Simulation summary

According to WC, a neutral Cs vacancy in Cs2SnZn2Te4 [P-1] (27-atom cell, from the pure elements) (remark: doubtful: it includes the strain energy of another functional's geometry) has a formation enthalpy of 2.77 eV.

According to HSE06, N incorporated on the Se sublattice in CuSc2Se [P21/m] (on 1 of 8 sublattice sites) has a substitutional energy of 0.52 eV.